{"compound": "alpha-alumina", "space_group": "R-3c", "system": "Te_O, total magnetization (μB): 1 for q = +3, 0 for q = +2, metastable minimum for q = +2", "method": "r²SCAN", "remark": "one charge is never the lowest (negative U); this method missed its lab check", "transition level above valence band (+3/+2) [eV]": 2.82, "transition level below conduction band (+3/+2) [eV]": 4.34}
{"compound": "o-hafnium oxide", "space_group": "Pca21", "system": "La_Hf, total magnetization (μB): 3 for q = +2, 2 for q = +1", "method": "HISS", "remark": "the same atoms are lower as another defect; the spin is unsure; the host itself traps this carrier about as well; this method missed its lab check", "transition level above valence band (+2/+1) [eV]": 0.80, "transition level below conduction band (+2/+1) [eV]": 6.17}
{"compound": "quartz (silica)", "space_group": "P3221", "system": "C_O–Li_i pair, total magnetization (μB): 1 for q = +2, 2 for q = +1, metastable minimum for q = +2", "method": "DD-r2SCAN", "remark": "one charge is never the lowest (negative U); it has rearranged away from the named sites; the pair isn't bound at some charges", "transition level above valence band (+2/+1) [eV]": 2.26, "transition level below conduction band (+2/+1) [eV]": 8.32}